DFT results

Formula; Symmetry; System; Method; Remark; Result
SrGeWO6; No. 149; electron transport; HSE06+SOC; -; "Seebeck coefficient S at T = 300 K and doping concentration 1e+18 cm⁻³ -506 uV/K; Seebeck coefficient S at T = 300 K and doping concentration 1e+19 cm⁻³ -310 uV/K; Seebeck coefficient S at T = 300 K and doping concentration 1e+20 cm⁻³ -137 uV/K; Seebeck coefficient S at T = 300 K and doping concentration 1e+21 cm⁻³ -34 uV/K"
LiBaGe2; No. 62; -; r²SCAN; -; "temperature coefficient of resistance (TCR) at 300 K 0.36 % per K; specific electrical resistance at 77 K 5.5 uOhm cm; 8 nm wire resistivity at 300 K along the best of three axes 50 uOhm cm; 300 K current-weighted mean free path of conduction electrons 12 nm; τ_Drude (300 K) 17 fs; electronic thermal conductivity κe at 300 K estimated using the Wiedemann-Franz law 21 W/m·K"
SrTeS2; No. 15; -; r2SCAN+SOC; The undoped crystal's own electrons and holes change the coefficient by 10 μV/K or more up to 10¹⁹ per cm³ at 900 K, and the second set's often at heavier doping and lower temperature too. Those values, of which some even have their sign reversed, hang on the gap, and on giving electrons and holes the same relaxation time. r2SCAN usually makes a gap too narrow. HSE06 gives these bands a gap of 1.45 eV; "intrinsic carrier concentration at 600 K 2.9e+16 cm⁻³; intrinsic carrier concentration at 900 K 1.1e+18 cm⁻³"
MgZnNI; No. 62; at 600 K; r²SCAN; -; "intragrain lattice thermal conductivity along a for a grain size of 100 nm 1.4 W/m·K; κL ∥ b (within one 100 nm grain) 1.4 W/m·K; lattice contribution to the thermal conductivity along c within one grain of size 100 nm 0.97 W/m·K"
SrCaNiWO6; No. 7; -; r2SCAN+U and HSE06; signs depend on the cell's orientation; "piezoelectric coefficient d11 -2.1 pC/N; piezoelectric coefficient d12 0.1 pC/N; piezoelectric coefficient d13 1.6 pC/N; piezoelectric coefficient d15 1.5 pC/N; piezoelectric coefficient d24 -2.7 pC/N; piezoelectric coefficient d26 -0.7 pC/N"
Sb3AsS6; Cmc21; -; r2SCAN+rVV10 and r2SCAN; -; "ν of the strongest IR band 259 cm⁻¹; IR intensity of the most intense mode 1423 km/mol; total infrared intensity 4420 km/mol; highest polar LO phonon frequency 376 cm⁻¹"
Sr2MgAu4Al3; P-4m2; -; PBEsol+SOC; -; ħω_max 36 meV
La2Ti2O7; C2/m; -; r²SCAN; -; "maximum phonon frequency 900 cm⁻¹; highest zone-center longitudinal optical phonon frequency 900 cm⁻¹; mean phonon frequency 337 cm⁻¹; Debye temperature θD from the average phonon frequency 646 K; max. phononic bandgap width 127 cm⁻¹; vibrational zero-point energy 62.6 meV atom⁻¹"
Ba5SrO6; No. 12; p-type conduction; r2SCAN+SOC; -; "largest ratio of power factor to scattering time at 300 K 30 ×10¹⁰ W/(m K² s); largest ratio of power factor to scattering time at 600 K 53 ×10¹⁰ W/(m K² s); largest ratio of power factor to scattering time at 900 K 63 ×10¹⁰ W/(m K² s)"
CsCu3S2; No. 164; at 300 K; r2SCAN+rVV10; -; "median free path of the heat carriers 9.1 nm; median group speed of heat-conducting phonon modes 2.0 km/s; median lifetime of the phonons responsible for heat conduction 4.5 ps"
Sr4AsNTe; Cmcm; -; HSE06+SOC; -; "undoped Seebeck coefficient at 600 K -252 uV/K; undoped Seebeck coefficient at 900 K -172 uV/K"
Ca3RuO6; No. 148; at 300 K; r²SCAN; "metallic, and in good metals electrons carry most of the heat; the lattice part leaves out scattering by electrons, so may be too high"; "κph 6.4 W/m·K; isotope-pure lattice thermal conductivity (LTC) 6.5 W/m·K; κph with boundary scattering for 100 nm grains 4.1 W/m·K; thermal diffusivity due to phonons 2.7 mm²/s; CV/V 2.42 MJ/(m³ K); anharmonic linewidth/frequency (heat-capacity-weighted, %) 1.8"
In3ZrF7; No. 1; -; r²SCAN; signs depend on the cell's orientation; "SHG coefficient d11 8.36 pm/V; SHG coefficient d31 -3.88 pm/V; SHG coefficient d14 3.41 pm/V; SHG coefficient d16 2.33 pm/V; SHG coefficient d33 -1.98 pm/V; SHG coefficient d23 1.29 pm/V"
BeZnSi2As4; No. 82; p-type conduction; HSE06+SOC; -; "Seebeck coefficient S at T = 600 K and doping concentration 1e+18 cm⁻³ 572 uV/K; Seebeck coefficient S at T = 600 K and doping concentration 1e+19 cm⁻³ 376 uV/K; Seebeck coefficient S at T = 600 K and doping concentration 1e+20 cm⁻³ 198 uV/K; Seebeck coefficient S at T = 600 K and doping concentration 1e+21 cm⁻³ 80 uV/K"
CuC4ONH7Cl; No. 12; p-type conduction; r2SCAN+SOC; The holes are so heavy that they may hop rather than move in bands, which the calculation assumes; "largest ratio of power factor to scattering time at 300 K 9.2 ×10¹⁰ W/(m K² s); largest ratio of power factor to scattering time at 600 K 7.7 ×10¹⁰ W/(m K² s); largest ratio of power factor to scattering time at 900 K 6.6 ×10¹⁰ W/(m K² s)"
RuP; Pnma; -; r²SCAN; -; "square root of the per-axis mean-square displacement (MSD) of Ru at 0 K 0.036 Å; square root of the per-axis mean-square displacement (MSD) of P at 0 K 0.044 Å"
MgFeRhO4; No. 91; at 300 K; r2SCAN+U; -; "lattice thermal conductivity along the a axis 33 W/m·K; lattice thermal conductivity along the b axis 33 W/m·K; phonon thermal conductivity parallel to c 35 W/m·K"
BaAl2Te4; No. 125; at 600 K; r2SCAN+rVV10; -; "percentage ratio of third-order to harmonic forces under classical thermal sampling 27; four-phonon scattering as a percentage of all scattering of heat-carrying phonons 16; percent of lattice heat conduction due to interband phonon tunneling 10"
Y4Te3Se2S2; No. 12; -; r2SCAN+SOC; -; intrinsic carrier concentration at 900 K 2.3e+16 cm⁻³
LaRu2As2; No. 139; -; r²SCAN; -; "plasma energy ħω_p 4.2 eV; vF,rms 0.53 ×10⁶ m/s; Allen–Dynes logarithmically averaged phonon energy 5.3 meV; coupling-weighted RMS phonon energy 10 meV; λ⟨(ħω)²⟩ 150 meV²; energy below which phonons contribute 50% of the EPC constant λ 4.3 meV"
Na2Cd3(P2O7)2; P-1; holes; HSE06+SOC; The holes are so heavy that they may hop rather than move in bands, which the calculation assumes; "Seebeck coefficient S at T = 600 K and doping concentration 1e+18 cm⁻³ 778 uV/K; Seebeck coefficient S at T = 600 K and doping concentration 1e+19 cm⁻³ 580 uV/K; Seebeck coefficient S at T = 600 K and doping concentration 1e+20 cm⁻³ 382 uV/K; Seebeck coefficient S at T = 600 K and doping concentration 1e+21 cm⁻³ 187 uV/K"
Bi4SnTe7; No. 164; -; r2SCAN and r2SCAN+rVV10; -; highest polar LO phonon frequency 143 cm⁻¹
niobium pentoxide; No. 19; -; r²SCAN; -; "phonon free energy at 50 K 71 meV atom⁻¹; phonon free energy at 100 K 69 meV atom⁻¹; phonon free energy at 200 K 60 meV atom⁻¹; phonon free energy at 298 K 44 meV atom⁻¹; phonon free energy at 600 K -41 meV atom⁻¹; phonon free energy at 1000 K -209 meV atom⁻¹"
BaMnAsO6; P312; at 300 K; r2SCAN+U; "metallic, and in good metals electrons carry most of the heat; the lattice part leaves out scattering by electrons, so may be too high"; "intragrain lattice thermal conductivity along a for a grain size of 100 nm 4.1 W/m·K; κL ∥ b (within one 100 nm grain) 4.1 W/m·K; lattice contribution to the thermal conductivity along c within one grain of size 100 nm 2.1 W/m·K"